{"formula": "Ag2HgSnS4 (silver mercury tin sulfide)", "sg": "No. 121", "case": "(101) face", "xc": "r2SCAN+rVV10", "surface formation energy [J m-2]": 0.45}
{"formula": "CsSnCl3 (cesium tin chloride)", "sg": "No. 33", "xc": "r2SCAN+rVV10", "shear modulus [GPa]": 3, "Young modulus [GPa]": 10}
{"formula": "monazite-type LaVO4", "xc": "r2SCAN meta-GGA", "mass density [g/cm^3]": 5.05, "energy relative to competing phases [meV atom⁻¹]": 10, "E_coh [eV per atom]": 6.59}
{"formula": "LiGaAs (lithium gallium arsenide)", "sg": "No. 164", "xc": "r2SCAN meta-GGA", "net magnetization [μB/atom]": 0.00}
{"formula": "Pb2TiSnO6 (lead titanium tin oxide)", "sg": "No. 99", "xc": "DD-r2SCANH with spin-orbit coupling", "excess of the smallest direct bandgap over the fundamental bandgap at the DD-r2SCANH level [eV]": 0.00}
{"formula": "NaAgGaAlO4", "sg": "No. 10", "xc": "r2SCAN+rVV10", "E_f [eV per atom]": -2.15}
{"formula": "Y2SiO4(CO3)", "sg": "No. 2", "xc": "Boltzmann equation in r2SCAN", "fractional contribution of intermode tunnelling to κph at T = 300 K from the phonon Boltzmann equation in r2SCAN [%]": 7.63, "max/min LTC anisotropy at 300 K (DFT-r2SCAN + BTE)": 1.41, "smallest eigenvalue of the κL tensor at 300 K (r2SCAN-BTE) [W m⁻¹ K⁻¹]": 4.00, "average phonon linewidth-to-frequency ratio at 300 K from the Boltzmann transport equation with r2SCAN [%]": 1.50, "avg. lattice thermal conductivity (LTC) at 300 K with the r2SCAN meta-GGA [W m⁻¹ K⁻¹]": 4.8}
{"formula": "CaTi2O5 (calcium titanium oxide)", "sg": "No. 59", "xc": "r2SCANh", "remark": "without LO-TO splitting", "maximum zone-center phonon frequency (no LO-TO splitting) [cm⁻¹]": 901}
{"formula": "La2Ti4O11 (lanthanum titanium oxide)", "sg": "No. 173", "xc": "r2SCAN meta-GGA", "shear modulus [GPa]": 74, "Young modulus [GPa]": 194}
{"formula": "Lu4C3 (lutetium carbide)", "sg": "No. 220", "case": "(310) face", "xc": "r2SCAN meta-GGA", "remark": "may be polar", "surface formation energy [J m-2]": 1.74}
{"formula": "Cd7SiAs6", "sg": "No. 198", "xc": "r2SCAN+rVV10", "mass density [g/cm^3]": 6.17, "energy relative to competing phases [meV atom⁻¹]": 24, "E_coh [eV per atom]": 2.46}
{"formula": "MgNiTiO(PO4)2", "sg": "No. 62", "xc": "Boltzmann equation in r2SCAN+U", "remark": "without scattering by spins", "average lattice thermal conductivity at 300 K (r2SCAN+U) [W m⁻¹ K⁻¹]": 2.10}